Simulation summary

Calculations on a free-standing (110) slab, 0.64 nm thick, of intermetallic IrAl (No. 221) (thickness: 3 atomic layers, top-side adsorbate: ordered H at 7.9 atoms/nm², temperature: 300 K, transport direction: [11̄0]) with PBEsol on rescaled r2SCAN geometries (remark: not checked against measurements) yield a width-normalised Sharvin conductance GSh/W of 4.33 G₀/nm, a G_ballistic/A of 0.529 ×10¹⁵ S/m², a ratio of ballistic conductance per cross-sectional area to that of the bulk of 1.65, a conductivity ratio σ/σ_bulk assuming equal, constant relaxation times of 1.12 and a ballistic conductance ratio G/G_clean (same crystallographic direction) of 0.612.
Calculations on a free-standing (110) slab, 0.42 nm thick, of platinum (Pt) (No. 225) (conduction along [11̄0] at 300 K, 3 atomic planes thick) with RPBE on rescaled PBEsol geometries (remark: not checked against measurements) yield a width-normalised Sharvin conductance GSh/W of 9.37 G₀/nm, a G_ballistic/A of 1.72 ×10¹⁵ S/m², a ratio of ballistic conductance per cross-sectional area to that of the bulk of 0.853, a conductivity ratio σ/σ_bulk assuming equal, constant relaxation times of 0.929 and a majority-spin fraction of the ballistic conductance of 44 %.
With RPBE on rescaled r2SCAN geometries, we obtain for a free-standing (100) slab, 1.14 nm thick, of rhodium (Rh) (No. 225) (conduction along [011] at 300 K, 6 atomic planes thick) (remark: not checked against measurements) a ballistic conductance per unit width at E − EF = -0.2 eV of 27.1 G₀/nm, a ballistic conductance per unit width at E − EF = -0.1 eV of 27.0 G₀/nm, a ballistic conductance per unit width at E − EF = +0.1 eV of 26.2 G₀/nm and a ballistic conductance per unit width at E − EF = +0.2 eV of 26.6 G₀/nm.
Calculations on a free-standing (110) slab, 1.42 nm thick, of nickel monoaluminide (NiAl) (No. 221) (conduction along [001] at 300 K, 7 atomic planes thick) with RPBE on rescaled r2SCAN geometries (remark: not checked against measurements) yield a ballistic conductance per unit width at E − EF = -0.2 eV of 17.0 G₀/nm, a ballistic conductance per unit width at E − EF = -0.1 eV of 16.9 G₀/nm, a ballistic conductance per unit width at E − EF = +0.1 eV of 16.9 G₀/nm and a ballistic conductance per unit width at E − EF = +0.2 eV of 16.9 G₀/nm.
With GGA-PBEsol, we obtain for a free-standing (111) slab, 1.22 nm thick, of cobalt aluminide (CoAl) (No. 221) (thickness 15 atomic layers, two Al-terminated surfaces, T = 300 K, I ∥ [101̄]) (remark: not checked against measurements) a ballistic conductance per unit width at E − EF = -0.2 eV of 9.86 G₀/nm, a ballistic conductance per unit width at E − EF = -0.1 eV of 9.82 G₀/nm, a ballistic conductance per unit width at E − EF = +0.1 eV of 7.53 G₀/nm and a ballistic conductance per unit width at E − EF = +0.2 eV of 7.16 G₀/nm.
Calculations on a free-standing (110) slab, 0.21 nm thick, of ruthenium aluminide (RuAl) (No. 221) (1 atom thick, at 300 K, current in the [001] direction) with r²SCAN (remark: not checked against measurements; magnetic here, unlike the bulk, perhaps spuriously) yield a ballistic conductance per unit width at E − EF = -0.2 eV of 3.45 G₀/nm, a ballistic conductance per unit width at E − EF = -0.1 eV of 3.39 G₀/nm, a ballistic conductance per unit width at E − EF = +0.1 eV of 3.30 G₀/nm and a ballistic conductance per unit width at E − EF = +0.2 eV of 3.18 G₀/nm.
With RPBE on rescaled PBEsol geometries, we obtain for a free-standing (0001) slab, 0.4 nm thick, of cobalt (Co) (No. 194) (conduction along [112̄0] at 300 K, 2 atomic planes thick) (remark: not checked against measurements) a width-normalised Sharvin conductance GSh/W of 6.40 G₀/nm, a G_ballistic/A of 1.22 ×10¹⁵ S/m², a ratio of ballistic conductance per cross-sectional area to that of the bulk of 1.15, a conductivity ratio σ/σ_bulk assuming equal, constant relaxation times of 1.25 and a majority-spin fraction of the ballistic conductance of 46 %.
With RPBE on rescaled r2SCAN geometries, we obtain for a free-standing 1.24 nm thick (100) film of CoSi2 (Fm-3m) (9 atomic layers, both faces Si-terminated, with 7.1 F atoms/nm² adsorbed in an ordered layer on the top face, 300 K, current along [011]) (remark: not checked against measurements) a width-normalised Sharvin conductance GSh/W of 12.5 G₀/nm, a G_ballistic/A of 0.771 ×10¹⁵ S/m², a ratio of ballistic conductance per cross-sectional area to that of the bulk of 0.985, a conductivity ratio σ/σ_bulk assuming equal, constant relaxation times of 0.763 and a ballistic conductance ratio G/G_clean (same crystallographic direction) of 0.904.